According to r2SCAN on r2SCAN+rVV10 geometries, a surface O atom (bonded to 3 Hf, and to Zr of the adsorbate; 1.5 Å below the adsorbate-free surface's top heavy atom) beside the adsorbed product of the step O-H* + O-Zr(C5H5)(NMe2)2* → (O)2Zr(C5H5)(NMe2)* + HNMe2 (earlier: ZrCp(NMe2)3 binds at O-H and loses NMe2 as HNMe2) on hydroxylated monoclinic HfO2(-111), with 2.3 terminal OH and 2.3 bridging OH per nm² (coverage 0.76 per nm²) (remark: the product may have lower forms) has a Bader charge of O (ground state) of -1.37 e and a Bader charge of O (with the core hole, counting its charge) of -0.83 e.